Relaxed structures from a DFT study of S on C's site at the Si core of the 30° Shockley partial in SiC (F-43m)

They can include metastable forms and reference structures, such as a clean host or a free molecule. Learned potentials proposed many of the starting structures, and made any amorphous part.

The defect in the perfect supercell (C287SSi288, charge +1, net moment 1 μB), relaxed in r2SCAN:
576
Lattice="16.0065 -15.0911 0 16.0065 15.0911 0 0 0 12.3218" pbc="T T T"
C 16.011 -13.201 0
Si 17.79 -12.574 0
C 12.449 -10.686 0.001
C 17.786 -10.688 0
Si 14.229 -10.057 0
Si 19.563 -10.063 0
C 8.892 -8.173 0
C 14.227 -8.174 0
C 19.561 -8.175 0
Si 21.335 -7.552 0.003
Si 10.67 -7.544 0
Si 16.005 -7.545 0
C 10.671 -5.66 0
C 16.005 -5.659 -0.001
C 21.338 -5.661 0
Si 7.115 -5.03 0
Si 12.448 -5.031 0
Si 17.78 -5.03 0
Si 23.107 -5.043 0.013
C 7.115 -3.144 0
C 12.448 -3.145 0
C 17.78 -3.144 -0.001
C 23.086 -3.145 0.015
C 28.489 -3.146 0.021
Si 3.564 -2.514 0.001
Si 8.893 -2.517 0
Si 14.225 -2.516 -0.001
Si 19.55 -2.512 0
C 3.56 -0.629 0
C 8.893 -0.631 0
C 14.227 -0.63 -0.001
C 19.559 -0.628 0
C 24.888 -0.595 0.014
C 30.245 -0.624 0.003
Si 0.015 0.007 0.003
Si 5.339 -0.001 0
Si 10.671 -0.004 0
Si 16.003 0 -0.001
Si 21.329 0.009 0.004
Si 26.685 0.017 0.014
C 5.336 1.885 0
C 10.672 1.883 0
C 16.005 1.886 0
C 21.339 1.89 0
C 26.677 1.891 0.001
Si 7.115 2.509 0
Si 12.45 2.508 0
Si 17.781 2.517 0
Si 23.113 2.526 0.001
Si 28.46 2.525 0.004
C 7.113 4.397 0
C 12.451 4.396 0.001
C 17.784 4.402 0
C 23.119 4.406 0
Si 8.892 5.014 0.002
Si 14.229 5.025 0
Si 19.561 5.033 0
Si 24.898 5.035 0.001
C 8.891 6.906 0.002
C 14.229 6.915 0.001
C 19.563 6.918 0
Si 10.68 7.499 0.015
Si 16.01 7.544 0.001
Si 21.342 7.548 0
C 10.684 9.403 0.02
C 16.009 9.431 0.001
C 21.342 9.433 0
Si 12.469 10.047 0.003
Si 17.791 10.061 0.001
C 17.791 11.948 0.002
Si 14.275 12.583 0.015
Si 24.752 -2.411 0.247
Si 15.121 -12.573 1.541
C 15.117 -10.689 1.54
C 20.453 -10.69 1.54
Si 11.56 -10.057 1.541
Si 16.896 -10.06 1.541
C 11.56 -8.173 1.541
C 16.895 -8.175 1.54
C 22.23 -8.176 1.54
Si 8.003 -7.544 1.54
Si 13.338 -7.545 1.541
Si 18.671 -7.547 1.541
C 8.003 -5.659 1.54
C 13.338 -5.66 1.54
C 18.67 -5.66 1.54
C 24.008 -5.662 1.542
Si 9.782 -5.03 1.54
Si 15.115 -5.031 1.54
Si 20.443 -5.034 1.543
C 4.449 -3.144 1.541
C 9.782 -3.145 1.54
C 15.114 -3.145 1.539
C 20.435 -3.145 1.545
Si 6.228 -2.516 1.541
Si 11.559 -2.517 1.54
Si 16.889 -2.515 1.54
C 0.895 -0.628 1.542
C 6.227 -0.63 1.54
C 11.56 -0.631 1.54
C 16.892 -0.629 1.54
C 22.221 -0.622 1.544
C 27.569 -0.626 1.543
Si 2.675 0.001 1.541
Si 8.005 -0.003 1.54
Si 13.338 -0.003 1.54
Si 18.667 0.003 1.54
Si 29.356 0.008 1.545
C 2.67 1.887 1.541
C 8.004 1.884 1.54
C 13.339 1.883 1.54
C 18.671 1.888 1.54
C 24.004 1.904 1.546
C 29.347 1.888 1.541
Si 4.449 2.514 1.54
Si 9.783 2.508 1.541
Si 15.116 2.513 1.54
Si 20.447 2.52 1.541
Si 25.788 2.526 1.544
C 9.784 4.396 1.541
C 15.117 4.401 1.54
C 20.451 4.404 1.54
C 25.787 4.405 1.541
Si 6.225 5.026 1.541
Si 11.564 5.014 1.544
Si 16.896 5.03 1.54
Si 22.229 5.036 1.541
C 11.567 6.903 1.55
C 16.896 6.917 1.54
C 22.23 6.92 1.54
Si 8 7.534 1.544
Si 13.346 7.538 1.543
Si 18.676 7.546 1.54
C 13.342 9.43 1.542
C 18.676 9.433 1.541
Si 15.127 10.056 1.543
Si 20.456 10.062 1.541
Si 16.913 12.578 1.545
Si 25.782 -5.044 1.555
C 25.791 -3.146 1.572
Si 22.192 -2.507 1.567
Si 27.578 -2.504 1.555
Si 23.989 0.034 1.567
C 15.133 11.946 1.55
C 16.008 -13.204 3.081
Si 17.788 -12.575 3.081
C 12.449 -10.688 3.081
C 17.785 -10.689 3.08
Si 14.228 -10.059 3.081
Si 19.563 -10.062 3.081
C 8.892 -8.172 3.081
C 14.227 -8.175 3.08
C 19.562 -8.175 3.08
Si 10.67 -7.544 3.081
Si 16.005 -7.546 3.08
Si 21.338 -7.548 3.081
C 10.67 -5.659 3.08
C 16.004 -5.66 3.08
C 21.339 -5.659 3.08
Si 7.115 -5.029 3.081
Si 12.448 -5.031 3.08
Si 17.779 -5.031 3.081
Si 23.111 -5.032 3.087
C 7.116 -3.144 3.08
C 12.448 -3.146 3.08
C 17.776 -3.144 3.081
C 23.113 -3.143 3.085
C 28.46 -3.144 3.081
Si 3.564 -2.514 3.082
Si 8.894 -2.516 3.08
Si 14.224 -2.517 3.08
Si 19.546 -2.512 3.085
Si 24.886 -2.506 3.112
C 3.561 -0.628 3.081
C 8.894 -0.63 3.08
C 14.226 -0.631 3.08
C 19.556 -0.627 3.081
C 24.895 -0.622 3.085
C 30.238 -0.628 3.082
Si 0.006 0.003 3.081
Si 5.339 -0.001 3.081
Si 10.672 -0.004 3.081
Si 16.002 0 3.08
Si 21.327 0.01 3.085
Si 26.677 0.01 3.088
C 5.337 1.886 3.08
C 10.672 1.883 3.081
C 16.005 1.886 3.08
C 21.337 1.892 3.082
C 26.676 1.89 3.081
Si 7.115 2.512 3.081
Si 12.451 2.509 3.081
Si 17.781 2.517 3.08
Si 23.111 2.531 3.086
Si 28.457 2.52 3.081
C 7.115 4.4 3.08
C 12.452 4.396 3.083
C 17.784 4.402 3.08
C 23.117 4.41 3.082
Si 8.893 5.024 3.08
Si 14.229 5.026 3.081
Si 19.561 5.034 3.08
Si 24.897 5.036 3.081
C 8.893 6.914 3.08
C 14.23 6.915 3.082
C 19.563 6.918 3.08
Si 10.671 7.537 3.085
Si 16.01 7.544 3.081
Si 21.341 7.549 3.08
C 10.673 9.429 3.081
C 16.009 9.431 3.082
C 21.343 9.433 3.08
Si 12.452 10.059 3.081
Si 17.79 10.061 3.082
C 17.792 11.947 3.083
Si 14.237 12.579 3.086
Si 15.12 -12.574 4.621
C 15.117 -10.689 4.621
C 20.453 -10.69 4.62
Si 11.56 -10.058 4.621
Si 16.896 -10.061 4.62
C 11.559 -8.174 4.621
C 16.895 -8.175 4.62
C 22.231 -8.175 4.62
Si 8.003 -7.543 4.621
Si 13.338 -7.545 4.621
Si 18.671 -7.547 4.62
C 8.003 -5.658 4.621
C 13.337 -5.66 4.62
C 18.671 -5.659 4.62
C 24.009 -5.66 4.62
Si 9.782 -5.03 4.621
Si 15.114 -5.031 4.62
Si 20.446 -5.03 4.62
Si 25.787 -5.039 4.62
C 4.451 -3.144 4.621
C 9.782 -3.145 4.621
C 15.112 -3.145 4.62
C 20.443 -3.143 4.62
C 25.792 -3.147 4.62
Si 6.229 -2.516 4.621
Si 11.56 -2.517 4.62
Si 16.886 -2.515 4.62
Si 22.215 -2.512 4.62
Si 27.574 -2.511 4.621
C 0.892 -0.629 4.621
C 6.227 -0.629 4.621
C 11.56 -0.631 4.62
C 16.89 -0.629 4.62
C 22.225 -0.625 4.62
C 27.568 -0.628 4.621
Si 2.673 0.001 4.621
Si 8.006 -0.002 4.621
Si 13.338 -0.004 4.62
Si 18.665 0.003 4.62
Si 24 0.014 4.621
Si 29.35 0.003 4.621
C 2.669 1.887 4.621
C 8.005 1.885 4.62
C 13.34 1.882 4.62
C 18.671 1.889 4.62
C 24.005 1.895 4.621
C 29.346 1.887 4.621
Si 4.449 2.514 4.62
Si 9.783 2.51 4.62
Si 15.117 2.513 4.62
Si 20.446 2.522 4.621
Si 25.785 2.521 4.621
C 9.783 4.399 4.62
C 15.118 4.4 4.62
C 20.45 4.406 4.621
C 25.787 4.404 4.621
Si 6.224 5.027 4.62
Si 11.563 5.023 4.62
Si 16.896 5.03 4.621
Si 22.227 5.038 4.621
C 11.563 6.913 4.62
C 16.897 6.916 4.621
C 22.23 6.921 4.621
Si 8.002 7.541 4.62
Si 13.342 7.542 4.62
Si 18.676 7.546 4.621
C 13.339 9.432 4.621
C 18.677 9.432 4.621
Si 15.122 10.059 4.621
Si 20.456 10.062 4.621
C 15.121 11.946 4.621
Si 16.904 12.576 4.621
Si 24.886 -2.506 6.129
C 16.008 -13.204 6.161
Si 17.788 -12.575 6.16
C 12.449 -10.688 6.161
C 17.785 -10.689 6.161
Si 14.228 -10.059 6.16
Si 19.563 -10.062 6.16
C 8.892 -8.172 6.161
C 14.227 -8.175 6.161
C 19.562 -8.175 6.16
Si 10.67 -7.544 6.161
Si 16.005 -7.546 6.16
Si 21.338 -7.548 6.16
C 10.67 -5.659 6.161
C 16.004 -5.66 6.16
C 21.338 -5.659 6.16
Si 7.115 -5.03 6.161
Si 12.448 -5.031 6.161
Si 17.779 -5.031 6.16
Si 23.111 -5.033 6.154
C 7.116 -3.144 6.161
C 12.448 -3.146 6.161
C 17.776 -3.144 6.159
C 23.113 -3.143 6.156
C 28.46 -3.144 6.161
Si 3.564 -2.514 6.16
Si 8.894 -2.516 6.161
Si 14.224 -2.517 6.161
Si 19.546 -2.512 6.155
C 3.56 -0.628 6.16
C 8.894 -0.63 6.16
C 14.226 -0.631 6.161
C 19.556 -0.627 6.159
C 24.895 -0.622 6.156
C 30.238 -0.628 6.161
Si 0.006 0.003 6.161
Si 5.339 -0.001 6.16
Si 10.672 -0.004 6.16
Si 16.002 0 6.161
Si 21.327 0.01 6.156
Si 26.676 0.009 6.154
C 5.337 1.886 6.16
C 10.672 1.883 6.16
C 16.005 1.886 6.161
C 21.337 1.892 6.16
C 26.676 1.889 6.161
Si 7.115 2.512 6.16
Si 12.451 2.509 6.16
Si 17.781 2.517 6.161
Si 23.111 2.53 6.156
Si 28.457 2.52 6.161
C 7.115 4.4 6.16
C 12.452 4.395 6.158
C 17.784 4.402 6.161
C 23.117 4.41 6.16
Si 8.893 5.024 6.16
Si 14.229 5.026 6.16
Si 19.561 5.034 6.161
Si 24.897 5.036 6.161
C 8.893 6.914 6.16
C 14.23 6.915 6.159
C 19.563 6.918 6.161
Si 10.671 7.536 6.156
Si 16.01 7.544 6.16
Si 21.342 7.549 6.162
C 10.672 9.429 6.16
C 16.009 9.431 6.16
C 21.343 9.433 6.161
Si 12.452 10.059 6.161
Si 17.79 10.061 6.16
C 17.792 11.947 6.159
Si 14.237 12.579 6.157
Si 15.121 -12.573 7.7
C 15.117 -10.689 7.701
C 20.453 -10.69 7.701
Si 11.56 -10.057 7.7
Si 16.896 -10.06 7.7
C 11.56 -8.173 7.701
C 16.895 -8.175 7.701
C 22.23 -8.176 7.7
Si 8.003 -7.544 7.702
Si 13.338 -7.545 7.701
Si 18.671 -7.547 7.7
C 8.003 -5.659 7.702
C 13.338 -5.66 7.701
C 18.67 -5.66 7.7
C 24.008 -5.662 7.698
Si 9.782 -5.03 7.701
Si 15.115 -5.031 7.701
Si 20.443 -5.034 7.697
Si 25.782 -5.045 7.687
C 4.449 -3.144 7.701
C 9.782 -3.145 7.701
C 15.114 -3.145 7.701
C 20.434 -3.145 7.695
C 25.792 -3.146 7.67
Si 6.228 -2.516 7.701
Si 11.559 -2.517 7.701
Si 16.889 -2.515 7.701
Si 22.192 -2.507 7.674
Si 27.578 -2.504 7.687
C 0.895 -0.628 7.7
C 6.227 -0.63 7.701
C 11.56 -0.631 7.701
C 16.892 -0.629 7.701
C 22.221 -0.622 7.697
C 27.569 -0.626 7.699
Si 2.675 0.001 7.7
Si 8.005 -0.003 7.7
Si 13.338 -0.003 7.701
Si 18.667 0.003 7.7
Si 23.989 0.034 7.674
Si 29.356 0.008 7.697
C 2.67 1.887 7.701
C 8.004 1.884 7.7
C 13.339 1.883 7.7
C 18.671 1.888 7.701
C 24.004 1.904 7.696
C 29.347 1.888 7.701
Si 4.449 2.514 7.7
Si 9.783 2.508 7.7
Si 15.116 2.513 7.701
Si 20.447 2.52 7.701
Si 25.788 2.525 7.698
C 9.783 4.396 7.699
C 15.117 4.401 7.7
C 20.451 4.404 7.702
C 25.787 4.405 7.701
Si 6.225 5.026 7.7
Si 11.564 5.014 7.696
Si 16.896 5.03 7.701
Si 22.229 5.036 7.702
C 11.567 6.903 7.691
C 16.896 6.917 7.701
C 22.23 6.92 7.702
Si 8 7.533 7.696
Si 13.346 7.538 7.698
Si 18.676 7.546 7.701
C 13.342 9.429 7.7
C 18.676 9.432 7.701
Si 15.127 10.056 7.699
Si 20.456 10.062 7.701
C 15.132 11.945 7.692
Si 16.912 12.578 7.697
Si 24.751 -2.41 8.993
C 16.01 -13.201 9.241
Si 17.79 -12.574 9.241
C 12.449 -10.686 9.241
C 17.786 -10.688 9.241
Si 14.229 -10.057 9.241
Si 19.563 -10.062 9.241
C 8.892 -8.173 9.242
C 14.228 -8.174 9.241
C 19.561 -8.175 9.241
Si 21.335 -7.552 9.237
Si 10.67 -7.544 9.242
Si 16.005 -7.545 9.241
C 10.671 -5.66 9.241
C 16.005 -5.66 9.241
C 21.338 -5.66 9.24
Si 7.115 -5.03 9.242
Si 12.448 -5.031 9.241
Si 17.78 -5.03 9.241
Si 23.107 -5.043 9.227
C 7.115 -3.144 9.241
C 12.448 -3.145 9.241
C 17.78 -3.144 9.241
C 23.085 -3.146 9.227
C 28.488 -3.146 9.222
Si 3.564 -2.514 9.241
Si 8.893 -2.517 9.241
Si 14.225 -2.516 9.241
Si 19.55 -2.512 9.24
C 3.56 -0.629 9.241
C 8.893 -0.631 9.241
C 14.227 -0.63 9.241
C 19.559 -0.628 9.241
C 24.889 -0.594 9.227
C 30.245 -0.624 9.239
Si 0.015 0.007 9.239
Si 5.339 -0.002 9.241
Si 10.671 -0.004 9.241
Si 16.003 0 9.241
Si 21.328 0.009 9.238
Si 26.685 0.018 9.228
C 5.336 1.885 9.241
C 10.672 1.883 9.241
C 16.005 1.886 9.241
C 21.339 1.89 9.241
C 26.678 1.891 9.241
Si 7.115 2.509 9.241
Si 12.45 2.508 9.24
Si 17.781 2.517 9.241
Si 23.113 2.526 9.241
Si 28.46 2.525 9.238
C 7.113 4.397 9.241
C 12.451 4.396 9.24
C 17.784 4.402 9.242
C 23.119 4.406 9.242
Si 8.891 5.014 9.238
Si 14.229 5.025 9.241
Si 19.561 5.033 9.242
Si 24.897 5.035 9.241
C 8.891 6.906 9.238
C 14.229 6.914 9.24
C 19.563 6.918 9.242
Si 10.68 7.499 9.226
Si 16.01 7.543 9.241
Si 21.341 7.548 9.242
C 10.683 9.402 9.22
C 16.009 9.432 9.241
C 21.342 9.433 9.242
Si 12.468 10.047 9.239
Si 17.791 10.061 9.241
C 17.791 11.948 9.24
Si 14.275 12.583 9.227
Si 15.129 -12.565 10.782
C 15.12 -10.684 10.782
C 20.45 -10.693 10.781
Si 11.56 -10.057 10.782
Si 16.898 -10.058 10.781
C 11.559 -8.174 10.782
C 16.896 -8.173 10.781
C 22.219 -8.187 10.781
Si 8.003 -7.544 10.782
Si 13.338 -7.545 10.781
Si 18.672 -7.546 10.781
C 8.003 -5.659 10.782
C 13.338 -5.66 10.781
C 18.674 -5.658 10.781
C 23.985 -5.688 10.781
Si 25.788 -5.34 10.781
Si 9.782 -5.031 10.781
Si 15.115 -5.031 10.781
Si 20.448 -5.031 10.781
C 4.449 -3.144 10.782
C 9.782 -3.145 10.781
C 15.115 -3.145 10.781
C 20.447 -3.143 10.781
S 25.789 -3.144 10.781
Si 6.228 -2.516 10.782
Si 11.56 -2.517 10.781
Si 16.89 -2.515 10.781
Si 22.208 -2.503 10.781
Si 27.858 -2.412 10.783
C 0.895 -0.627 10.782
C 6.226 -0.63 10.781
C 11.56 -0.631 10.781
C 16.893 -0.629 10.781
C 22.225 -0.625 10.781
C 27.586 -0.596 10.782
Si 2.675 0.001 10.782
Si 8.005 -0.003 10.781
Si 13.338 -0.003 10.781
Si 18.667 0.002 10.781
Si 23.991 0.018 10.782
Si 29.382 0.032 10.782
C 2.67 1.886 10.782
C 8.004 1.883 10.781
C 13.339 1.883 10.781
C 18.672 1.888 10.781
C 24.007 1.892 10.782
C 29.353 1.902 10.782
Si 4.448 2.512 10.781
Si 9.783 2.507 10.781
Si 15.116 2.513 10.781
Si 20.448 2.52 10.782
Si 25.787 2.52 10.782
C 9.782 4.396 10.781
C 15.117 4.4 10.781
C 20.451 4.404 10.782
C 25.787 4.402 10.782
Si 6.22 5.016 10.781
Si 11.564 5.014 10.781
Si 16.896 5.03 10.781
Si 22.228 5.035 10.782
C 11.565 6.905 10.781
C 16.896 6.917 10.782
C 22.23 6.919 10.782
Si 7.986 7.499 10.781
Si 13.346 7.534 10.781
Si 18.676 7.546 10.782
C 13.344 9.429 10.782
C 18.676 9.432 10.782
Si 15.131 10.058 10.782
Si 20.456 10.062 10.782
C 15.13 11.947 10.782
Si 16.913 12.578 10.782
